We ran r2SCAN+rVV10 on N2S3Cl (space group Pbca) and found that its density ρ is 2.34 g/cm^3, its energy relative to competing phases is 347 meV atom⁻¹ and its E_coh per atom is 3.09 eV/atom.

When Cu₃IrO₅ (space group P2/m, No. 10) is calculated with r2SCAN, the density ρ is 7.76 g/cm^3, the energy relative to competing phases is 93 meV atom⁻¹, the E_coh per atom is 4.40 eV/atom and the total density of states (TDOS) at EF is 0.21 per eV per atom.

When Ba₃BiIr₂O₉ (space group C2/c, No. 15) is calculated with r2SCAN, the density ρ is 8.45 g/cm^3, the energy relative to competing phases is 7 meV atom⁻¹ and the E_coh per atom is 5.08 eV/atom.

We ran r2SCAN on ilmenite AgSbO₃ (space group R3̄, No. 148) and found that its density ρ is 6.66 g/cm^3, its energy relative to competing phases is 16 meV atom⁻¹ and its E_coh per atom is 3.89 eV/atom.

We ran r2SCAN on Sr₂Pr₂FeGa₂ReO₁₂ (space group C2/c, No. 15) and found that its density ρ is 7.13 g/cm^3 and its energy relative to competing phases is 45 meV atom⁻¹.

When BiCuTiO₄ (space group Pmc2₁, No. 26) is calculated with r2SCAN+rVV10, the density ρ is 6.50 g/cm^3, the energy relative to competing phases is 79 meV atom⁻¹ and the E_coh per atom is 5.28 eV/atom.

We ran r2SCAN+rVV10 on InSiPS₂ (space group Cc, No. 9) and found that its density ρ is 3.47 g/cm^3, its energy relative to competing phases is 76 meV atom⁻¹ and its E_coh per atom is 3.95 eV/atom.

In the lab, ZnAl2Se4 (chalcopyrite type, I-4) shows a density of 4.37 g/cm³. We ran r2SCAN on ZnAl₂Se₄ (space group P3m1, No. 156) and found that its density ρ is 4.45 g/cm^3, its energy relative to competing phases is 113 meV atom⁻¹ and its E_coh per atom is 3.56 eV/atom.

We ran r2SCAN+rVV10 on Rh₂ZrS₅ (space group P1̄, No. 2) and found that its density ρ is 5.13 g/cm^3, its energy relative to competing phases is 36 meV atom⁻¹ and its E_coh per atom is 5.17 eV/atom.

When MoSn₃As₆ (space group P1̄, No. 2) is calculated with r2SCAN+rVV10, the density ρ is 6.67 g/cm^3, the energy relative to competing phases is 90 meV atom⁻¹, the E_coh per atom is 3.53 eV/atom and the total density of states (TDOS) at EF is 0.36 per eV per atom.

We ran r2SCAN on FeO2 (space group P42/mnm) and found that its density ρ is 4.94 g/cm^3 and its E_coh per atom is 4.87 eV/atom.

We ran r2SCAN+rVV10 on MgNb₂RuSe₆ (space group Pmn2₁, No. 31) and found that its density ρ is 6.59 g/cm^3, its energy relative to competing phases is 80 meV atom⁻¹, its E_coh per atom is 4.75 eV/atom and its total density of states (TDOS) at EF is 0.19 per eV per atom.

When Y₃WN₅ (space group Pnma, No. 62) is calculated with r2SCAN, the density ρ is 6.27 g/cm^3, the energy relative to competing phases is 1 meV atom⁻¹ and the E_coh per atom is 6.47 eV/atom.

When Mn2MoIn (space group Fm-3m) is calculated with PBEsol, the density ρ is 9.55 g/cm^3, the energy relative to competing phases is 337 meV atom⁻¹ and the total density of states (TDOS) at EF is 0.66 per eV per atom.

We ran r2SCAN on Zr₂GeN₄ (space group Cmmm, No. 65) and found that its density ρ is 5.93 g/cm^3, its energy relative to competing phases is 44 meV atom⁻¹, its E_coh per atom is 6.13 eV/atom and its total density of states (TDOS) at EF is 0.08 per eV per atom.

When MnPt₂AsF₃ (space group P1̄, No. 2) is calculated with r2SCAN+rVV10, the density ρ is 8.51 g/cm^3, the energy relative to competing phases is 74 meV atom⁻¹, the E_coh per atom is 4.76 eV/atom and the total density of states (TDOS) at EF is 0.29 per eV per atom.